NiAl₃ in Pnma, vacant Al site, site of multiplicity 4 and symmetry .m. by RPBE + dilute-defect thermodynamics with r²SCAN vibrations (remark: the same calculation in r2SCAN missed its lab check on diffusion in compounds) → log10 of the equilibrium concentration per lattice site at 400 °C (stoichiometric crystal) -9.6, log10 of the equilibrium concentration per lattice site at 400 °C (0.2 at.% excess Al) -11.0, log10 of the equilibrium concentration per lattice site at 400 °C (0.2 at.% excess Ni) -8.6
AlSc in Pm3̄m, vacant Sc site by r²SCAN + dilute-defect thermodynamics with r²SCAN vibrations (remark: this method missed its lab check on diffusion in compounds) → log10 of the equilibrium concentration per lattice site at 400 °C (stoichiometric crystal) -6.1, log10 of the equilibrium concentration per lattice site at 400 °C (0.2 at.% excess Al) -4.2, log10 of the equilibrium concentration per lattice site at 400 °C (0.2 at.% excess Sc) -7.8
Al2Lu in Fd-3m, Al vacancy by RPBE + dilute-defect thermodynamics with r²SCAN vibrations (remark: the same calculation in r2SCAN missed its lab check on diffusion in compounds) → log10 of the equilibrium concentration per lattice site at 400 °C (stoichiometric crystal) -10.1, log10 of the equilibrium concentration per lattice site at 400 °C (0.2 at.% excess Al) -12.5, log10 of the equilibrium concentration per lattice site at 400 °C (0.2 at.% excess Lu) -7.8
Al₃Ni₅ in Cmmm, Al antisite on the Ni site, site of multiplicity 2 and symmetry mmm, with the a axis shorter than b by r²SCAN + dilute-defect thermodynamics with r²SCAN vibrations (remark: not checked against measurements) → log10 of the equilibrium concentration per lattice site at 400 °C (stoichiometric crystal) -3.9, log10 of the equilibrium concentration per lattice site at 400 °C (0.2 at.% excess Al) -2.7, log10 of the equilibrium concentration per lattice site at 400 °C (0.2 at.% excess Ni) -5.2
Pd2Si in P-62m, interstitial Si, Si-Si dumbbell on Si's site, oriented about ⟨001⟩ by RPBE + dilute-defect thermodynamics with r²SCAN vibrations (remark: not checked against measurements; the vibrations may not be converged with the k-points; the crystal distorts easily, so it may depend on the cell; may be far off, as the crystal is nearly unstable; may depend on the cell's size) → log10 of the equilibrium concentration per lattice site at 400 °C (stoichiometric crystal) -8.6, log10 of the equilibrium concentration per lattice site at 400 °C (0.2 at.% excess Pd) -13.8, log10 of the equilibrium concentration per lattice site at 400 °C (0.2 at.% excess Si) -2.5
Mo₅Si₃ in I4/mcm, Mo_Si–Si_i complex, lowest such form found by PBEsol + dilute-defect thermodynamics with r²SCAN vibrations (remark: not checked against measurements) → log10 of the equilibrium concentration per lattice site at 400 °C (stoichiometric crystal) -37.3, log10 of the equilibrium concentration per lattice site at 400 °C (0.2 at.% excess Mo) -35.0, log10 of the equilibrium concentration per lattice site at 400 °C (0.2 at.% excess Si) -39.7
Ni₃Si in Pm3̄m, Si_Ni–Ni_i complex, lowest such form found by r²SCAN + dilute-defect thermodynamics with r²SCAN vibrations (remark: not checked against measurements; uses lower magnetic states in which it wasn't relaxed) → log10 of the equilibrium concentration per lattice site at 400 °C (stoichiometric crystal) -26.8, log10 of the equilibrium concentration per lattice site at 400 °C (0.2 at.% excess Ni) -30.0, log10 of the equilibrium concentration per lattice site at 400 °C (0.2 at.% excess Si) -23.6
NbAl₃ in I4/mmm, Nb antisite on the Al site, site of multiplicity 4 and symmetry -4m2, D022 structure by PBEsol + dilute-defect thermodynamics with r²SCAN vibrations (remark: not checked against measurements) → log10 of the equilibrium concentration per lattice site at 400 °C (stoichiometric crystal) -16.7, log10 of the equilibrium concentration per lattice site at 400 °C (0.2 at.% excess Al) -29.8, log10 of the equilibrium concentration per lattice site at 400 °C (0.2 at.% excess Nb) -6.8
YSi in Cmcm, Si antisite on the Y site, lowest such form found by PBEsol + dilute-defect thermodynamics with r²SCAN vibrations (remark: not checked against measurements) → log10 of the equilibrium concentration per lattice site at 400 °C (stoichiometric crystal) -17.6, log10 of the equilibrium concentration per lattice site at 400 °C (0.2 at.% excess Si) -3.1, log10 of the equilibrium concentration per lattice site at 400 °C (0.2 at.% excess Y) -45.5
NiSi in Pnma, vacant Ni site by PBEsol + dilute-defect thermodynamics with r²SCAN vibrations (remark: the same calculation in r2SCAN missed its lab check on diffusion in compounds) → log10 of the equilibrium concentration per lattice site at 400 °C (stoichiometric crystal) -8.9, log10 of the equilibrium concentration per lattice site at 400 °C (0.2 at.% excess Ni) -14.2, log10 of the equilibrium concentration per lattice site at 400 °C (0.2 at.% excess Si) -2.8
ZrAl₃ in I4/mmm, native Al interstitial, Al-Al dumbbell on Al's site, oriented about ⟨001⟩, D023 structure by r²SCAN + dilute-defect thermodynamics with r²SCAN vibrations (remark: not checked against measurements) → log10 of the equilibrium concentration per lattice site at 400 °C (stoichiometric crystal) -15.8, log10 of the equilibrium concentration per lattice site at 400 °C (0.2 at.% excess Al) -12.9, log10 of the equilibrium concentration per lattice site at 400 °C (0.2 at.% excess Zr) -18.1
TiSi₂ in Cmcm, Si antisite on the Ti site by r²SCAN + dilute-defect thermodynamics with r²SCAN vibrations (remark: not checked against measurements) → log10 of the equilibrium concentration per lattice site at 400 °C (stoichiometric crystal) -18.2, log10 of the equilibrium concentration per lattice site at 400 °C (0.2 at.% excess Si) -11.7, log10 of the equilibrium concentration per lattice site at 400 °C (0.2 at.% excess Ti) -30.8